Computed values

Within PET-OMat-S (machine-learned potential), Au2Hf2In (space group P42/mnm) is found to have a volume of 20.2 Å³ per atom.

The (11-20) surface of CdAlSbS (space group R3m) (10.6 Å film) was studied in HISS, where its calculated smallest direct gap equals 2.137 eV.

Within HSE06 hybrid DFT, CaCu2GeS4 (space group I-42m) is found to have a calculated widest gap near the Fermi level of 2.522 eV and a calculated gap between filled and empty levels of 2.522 eV.

Cd3S4Te2Zn3 (space group P3m1) was studied in vdW-DF3-opt2, where its calculated widest gap near the Fermi level equals 0.248 eV and its calculated gap between filled and empty levels equals 0.248 eV.

Substitutional Pb on the Cr site (Pb(Cr)) in Cr3MgS8V (space group R3m) (1 in 6) was studied in r2SCAN meta-GGA, where its substitution energy equals 2.35 eV.

Within GAM, Co2Cu2FePt4 (space group Cm) is found to have a density of states within about 0.4 eV of the Fermi level of 0.916 states/eV per atom, a spin polarisation near the Fermi level of -66.89 % and a largest spin moment on one atom of 3.150 μB.

MgSSeZn (space group Pm) was studied in GGA-PBEsol, where its calculated widest gap near the Fermi level equals 1.918 eV and its calculated gap between filled and empty levels equals 1.918 eV.

Y3AgCu2 (space group P4/mmm) was studied in N12, where its density of states within about 0.2 eV of the Fermi level equals 0.590 states/eV per atom.